DFT results

HSE06//r2SCAN+rVV10 run on F-substituted, OH-terminated amorphous Al2O3 (rearranged, 0.9 OH nm⁻² replaced), 1.11 nm² surface cell (remark: a rebuilt layer, which a real surface needn't reach; one patch of a glass that a learned potential made) finished: lowest unoccupied level of the slab's upper half (relative to vacuum) = -1.99 eV
r2SCAN ΔSCF on r2SCAN+rVV10 geometries run on hydroxyl-terminated wurtzite ZnO(0001) with bridging OH at a surface density of 5.6 nm⁻², Cl atom (in ClF2; bonded to 2 F, and to O of the surface) of reacted ClF3 (split into ClF2 (on O and Zn) and F (on Zn)), adsorbate coverage of 0.92 per nm² (remark: its lab check passed, but had no case like this; the slab has an unscreened polarization field; the slab's own field lowers the top's lines by roughly 0.2 eV against the substrate's; other products may be lower; less sure, as electrons probably drifted into a level that the hole pulls down) finished: core-level Cl 2p3/2 binding energy (from the vacuum level of the adsorbate-free surface, calibrated to one measured line) = 206.56 eV
ωB97M-V with measured sublimation enthalpies run on reaction MoOCl4(g) + 4/7 (CH3)2NNH2(g) → Mo(s) + 4/7 HCN(g) + 4/7 CO(g) + 2/7 N2(g) + 3/14 O2(g) + 4 HCl(g) (remark: this method missed its lab check) finished: reaction enthalpy at 298 K = 1.05 eV
DD-r2SCAN run on GaAs, W at an interstitial site, total spin moment of 3 μB in the +3 charge state and 2 μB in the +2 charge state finished: transition level above valence band (+3/+2) = 0.02 eV, transition level below conduction band (+3/+2) = 1.32 eV
DD-RSH-CAM run on tetragonal TiBaO3, O-site Se, 1b site, CN = 2 (Ti), d_avg = 2.05 Å (remark: the perfect host is probably unstable at 0 K; a further charge may be stable) finished: highest stable charge = 4 e, lowest stable charge = 0.00 e
r2SCAN+rVV10 run on amorphous Si2N2O with 1.7 NH2, 3.4 OH and 3.4 NH per nm², reaction NH2* + MeOH → OMe* + NH3 (surface group's replacement), 1.18 nm² supercell (remark: its edge-sharing tetrahedra may be unusually reactive; one patch of a glass that a learned potential made) finished: highest occupied level of the slab (after the step, with any gaseous product gone, relative to vacuum) = -5.60 eV, lowest unoccupied level of the slab (after the step, with any gaseous product gone, relative to vacuum) = -1.14 eV, change in the cell's outward dipole (after the step, with any gaseous product gone, from the surface before the step) = -0.01 e Å
TASK on r2SCAN geometries run on InP (F-43m) with Al on 1.56% of the In sites (3.1×10²⁰ cm⁻³), periodic array of neutral dopants, at the undoped r2SCAN+rVV10 lattice, no spin-orbit coupling (remark: not checked against measurements) finished: band velocity relative to the undoped band's (corrected for the array's band folding, conduction band, at the level that one electron per dopant would reach) = 0.99, spectral weight kept by the unfolded band (conduction band, at the level that one electron per dopant would reach) = 99 %, share of the band on Al (conduction band, at the level that one electron per dopant would reach) = 0.4 %, share of the band on the replaced atom before doping (conduction band, at the level that one electron per dopant would reach) = 0.8 %
r2SCAN + T-matrix run on wurtzite AlN (P63mc), vacancy on N's site, charge +1 (remark: not checked against measurements; the defect's scattering is probably a little low; a charged defect's resonance can depend on the cell's size; a lower structure may have been missed; this charge state may not be the stable one) finished: lowest resonant phonon-scattering frequency (sharp or broad, from the scattering phase shifts) = 5.3 THz
PBEsol run on Rh (Fm-3m), step along [1-12] on the (110) surface, unreconstructed, one layer high, from the vicinal (13 11 -1) surface with terraces 13.1 Å wide (remark: rough, as it depends on the slab's thickness; such dipoles came out smaller than the few measured ones) finished: step dipole moment per period (positive if it lowers the work function) = -0.002 D
harmonic transition-state theory on r2SCAN+rVV10//rev-vdW-DF2 run on the reaction Zr(N(CH3)2)2(Cp)* → Zr(N(CH3)2)(Cp)* + N(CH3)2* on Al-terminated D023-ZrAl3(110) (remark: the same calculation in rev-vdW-DF2 missed its lab check on barriers) finished: log10 of the forward rate constant in s⁻¹ (200 °C) = 4.2, log10 of the forward rate constant in s⁻¹ (300 °C) = 5.9, log10 of the forward rate constant in s⁻¹ (400 °C) = 7.1, log10 of the backward rate constant in s⁻¹ (300 °C, per site at unit coverages) = -2.2
harmonic transition-state theory on r2SCAN+rVV10//rev-vdW-DF2 run on elementary step SiH3Cl* → SiH3* + Cl* on the Si-terminated (110) surface of Mo3Si at a preadsorbed Si coverage of 8.9 nm⁻², surface cell area 1.35 nm² (remark: the same calculation in rev-vdW-DF2 missed its lab check on clean surfaces' barriers) finished: log10 of the forward rate constant in s⁻¹ (200 °C) = 6.8, log10 of the forward rate constant in s⁻¹ (300 °C) = 7.6, log10 of the forward rate constant in s⁻¹ (400 °C) = 8.1, log10 of the backward rate constant in s⁻¹ (300 °C, per site at unit coverages) = -1.4, log10 of the reaction probability per collision from the gas (300 °C) = -4.2
HISS run on N_O defect near the interface between amorphous Al2O3 and the amorphous InGa3Zn2O8 beneath it, site with 2 Al and 1 Ga neighbors in amorphous Al2O3, 1.2 Å away from interface 1 (remark: one site in one model; includes a wider rearrangement of the stack; not converged with the cell's size; the same calculation in HSE06 missed its lab check) finished: effective correlation energy U (charge +2) = 0.29 eV
DD-PBE0 run on interstitial H in amorphous In-Ga-Zn-O with an In:Ga:Zn atomic ratio of 3:1:1, average over samples, Fermi energy at the conduction band bottom, with respect to ½H2 (remark: a learned potential made the glass; the activation energy is too high, to judge by measurements) finished: lowest formation energy plus long-range migration barrier (charge +1) = 0.32 eV
r2SCAN+rVV10 run on short-circuited Ir/PbZr0.5Ti0.5O3/Ir heterostructure (tetragonal P4mm film, all layers (001)-oriented), 17 cation planes thick, ending in PbO, ordered alloy, fcc Ir strained to fit the film, abrupt single-domain model (remark: not checked against measurements) finished: out-of-plane polarization in the film's middle as a share of the bulk's = 102 %
RPBE on rescaled r2SCAN geometries run on MoSi2 (I4/mmm), cleavage through a sheet of interstitial O in the (001) plane, C11b structure, 2.44 O per nm² or 1 per 4 primitive cells of the plane, neutral cell, cut between atomic planes 1.33 Å apart, with Si outermost on both sides (remark: not checked against measurements) finished: change in the rigid work of separation per O atom (from the pure crystal's) = -2.17 eV, peak traction (in rigid separation, estimated at r2SCAN's peak opening) = 26.9 GPa, relative change in the peak traction (from the pure crystal's, estimated at r2SCAN's peak opening) = -16.3 %
HSE06 on r2SCAN geometries run on a-InGaO (In:Ga = 1:5), O atom (bonded to 3 Ga at 1.85 to 1.89 Å) (the lower in coupling of 2 such), pristine, quenched model 4 (remark: such values missed their lab check; a learned potential made the glass) finished: quadrupole coupling C_Q of ¹⁷O = 5.59 MHz
harmonic transition-state theory on r2SCAN+rVV10//rev-vdW-DF2 run on the reaction Ti(N(CH3)2)4* + H* → Ti(N(CH3)2)3* + HN(CH3)2* on Si/Ti-terminated C54-TiSi2(131) (axes a < b < c) (remark: the same calculation in rev-vdW-DF2 missed its lab check on barriers; only an estimate, as no saddle converged) finished: log10 of the forward rate constant in s⁻¹ (200 °C, per site at unit coverages) = 5.2, log10 of the forward rate constant in s⁻¹ (300 °C, per site at unit coverages) = 6.9, log10 of the forward rate constant in s⁻¹ (400 °C, per site at unit coverages) = 8.1, log10 of the backward rate constant in s⁻¹ (300 °C, per site at unit coverages) = -11.3
r2SCAN on HSE06 geometries run on monoclinic HfO2 (P21/c, No. 14), Hf-site Ca complexed with O-site N, charge -2, spin 1/2, on the O site with 4 Hf at a mean 2.20 Å, about C1 symmetry, nucleus: Hf with 6 O at 2.04 to 2.30 Å and 1 N at 2.14 Å, 2.14 Å from the atom with the most spin finished: net spin on the atom (in its Voronoi cell) = -0.005 electrons
rev-vdW-DF2 run on subsurface interstitial O under the Al-terminated NiAl(100) surface, 1.5 O atoms/nm², most stable site 2.15 to 4.3 Å deep (remark: this method missed its lab check on pure metals) finished: energy relative to O on the surface = 3.04 eV
HSE06 run on α-quartz SiO2 (P3221), Ge on Si's site next to interstitial H, net spin 1 μB at charge 0 and 0 μB at charge -1 (remark: it has rearranged away from the named sites; one charge is never the lowest (negative U); such values missed their lab check) finished: emission width at 0 K (electron capture at charge 0) = 0.57 eV, emission width at 0 K (hole capture at charge -1) = 0.57 eV
r2SCAN+rVV10//rev-vdW-DF2 run on AlI3 adsorbed on (110)-oriented, Al/Ir-terminated IrAl after prior adsorption of 2.9 CH2CHCH2 per nm², surface cell area 1.02 nm² (remark: the same calculation in rev-vdW-DF2 missed its lab check on clean surfaces) finished: adsorption energy (negative if bound) = -2.94 eV
r2SCAN+rVV10 run on Nb2O5 with an amorphous structure, reaction Nb-O + HF → Nb-F + H-O of one molecule with one Nb-O bond, in the product, at one 1.88 Å Nb–O bond picked for a low product, with the attacked Nb bonded to 5 O, and the leaving O to 2 Nb at 99° to the bond (remark: a learned potential made the glass; other bonds change too; the molecule splits at another bond first; the attacked bond doesn't fully break) finished: distance from the attacked Nb to the leaving O = 2.12 Å, distance from the attacked Nb to the molecule's F = 1.98 Å, distance from the molecule's F to the transferred H = 2.22 Å, distance from the leaving O to the transferred H = 1.01 Å
HSE06-D3(BJ)//r2SCAN+rVV10 run on CdF2 (111), reaction Cd* + 2 F* + 2 HNMe2(g) → Cd vacancy + Cd(NMe2)2(g) + 2 HF(g) at a top Cd atom (originally bonded to 7 F), 1.50 nm² surface cell (remark: r2SCAN+rVV10 missed its lab check on which materials etch) finished: overall reaction energy per atom removed = 5.44 eV
HSE06 run on β-Si3N4, antisite Si on the N sublattice complexed with antisite Si on the N sublattice, charge -1, spin 1/2, on the N site with 3 Si at a mean 1.73 Å and the N site with 3 Si at a mean 1.73 Å, about C1 symmetry, nucleus: Si with 3 N at 1.75 to 1.81 Å and 1 Si at 2.17 Å, with the most spin (remark: this charge is never the stable one; the isotropic part lacks core polarization) finished: principal ²⁹Si hyperfine value (smallest in size) = -65.4 MHz, principal ²⁹Si hyperfine value (middle in size) = -67.3 MHz, principal ²⁹Si hyperfine value (largest in size) = -122 MHz
r2SCAN+rVV10 run on a free-standing (101) film of 8 cation layers cut from polar orthorhombic (Pca21) ZrO2, polar axis c, at +1.5% biaxial strain, bare (remark: this method missed its lab check; it may have no barrier to the lower form; only metastable) finished: change from the bulk in the spacing between cation layers 2 and 3 (counted from the polarization's positive face) = 12.5 %, change from the bulk in the spacing between cation layers 3 and 4 (counted from the polarization's positive face) = -4.6 %, change from the bulk in the spacing between cation layers 4 and 5 (counted from the polarization's positive face) = -2.9 %, change from the bulk in the spacing between cation layers 5 and 6 (counted from the polarization's positive face) = 4.1 %, change from the bulk in the spacing between cation layers 6 and 7 (counted from the polarization's positive face) = -1.9 %
optB86b-vdW on r2SCAN geometries run on HfC (Fm-3m), Si migration by the vacancy mechanism, on C's site, paired with a vacancy of C (remark: not checked against measurements; activation energies built on it missed their lab check) finished: migration barrier (in all three dimensions) = 3.09 eV, top of the highest hop in which the guest moves (above the lowest guest-vacancy pair) = 2.98 eV
r²SCAN run on a-InZnO (In:Zn = 1:1), O atom (bonded to 1 In and 2 Zn; 3.27 Å from the defect) at an O vacancy holding one H (charge +1; as H on metal; the missing O was bonded to 1 In and 2 Zn; nearest metals Zn at 1.8 Å, Zn at 1.9 Å, In at 2.4 Å, In at 3.4 Å and Zn at 3.5 Å) (remark: such values missed their lab check; a learned potential made the glass) finished: quadrupole coupling C_Q of ¹⁷O = 4.35 MHz, field-gradient asymmetry η = 0.45
r2SCAN+rVV10 run on t-phase Hf0.5Zr0.5O2 (space group P42/nmc) with 3.12 cation% Sr and 6.25 cation% Ta, zero external stress, random alloy modelled by one Zr15Hf14Ta2SrO64 SQS (remark: the tetragonal cell is distorted, and is tetragonal only on average) finished: density = 8.246 g/cm³, effective polar phonon frequency = 258 cm-1
HSE06 on r2SCAN geometries run on amorphous In-Ga-Zn oxide (In:Ga:Zn = 1:3:2), Ga atom (bonded to 4 O; to 5 O without the defect; 2.43 Å from the defect) at an O vacancy (charge +2; the missing O was bonded to 1 In, 2 Ga and 1 Zn; nearest metals In at 2.0 Å, Ga at 2.3 Å, Zn at 2.4 Å, Ga at 2.4 Å and In at 2.7 Å) (remark: such values missed their lab check; a learned potential made the glass; includes a lasting rearrangement of the glass) finished: quadrupole coupling C_Q of ⁷¹Ga = 20.1 MHz
HSE06 run on AlGa7As8 (F-43m, No. 216), Ga-site Mo, chemically ordered alloy, 4a site, 4 As neighbors, mean bond length 2.46 Å finished: distance from the Mo atom to its nearest neighbour, As (charge +1) = 2.46 Å, displacement of the Mo atom from the lattice site (charge +1) = 0.07 Å, distance from the Mo atom to its nearest neighbour, As (charge 0) = 2.48 Å, displacement of the Mo atom from the lattice site (charge 0) = 0.06 Å, distance from the Mo atom to its nearest neighbour, As (charge -1) = 2.42 Å, displacement of the Mo atom from the lattice site (charge -1) = 0.02 Å
HSE06 run on GaN, Ga-site Fe complexed with Ga-site Mg, charge -1, spin 5/2, about Cs symmetry, nucleus: Mg with 4 N at 2.03 to 2.05 Å, part of the defect, 3.16 Å from the atom with the most spin (remark: the isotropic part lacks core polarization) finished: principal ²⁵Mg hyperfine value (smallest in size) = -0.13 MHz, principal ²⁵Mg hyperfine value (middle in size) = -0.24 MHz, principal ²⁵Mg hyperfine value (largest in size) = -0.65 MHz
PBEsol on r2SCAN geometries run on ScAl (Pm-3m), Ca migration by the vacancy mechanism, starting from Ca on Al's site and a vacancy of Al, whose lowest pair has Ca moved to Sc's site (remark: the same calculation in r2SCAN missed its lab check; the whole cell distorts, so it may depend on the cell's size; an upper bound) finished: activation energy of diffusion at a fixed vacancy concentration = 2.60 eV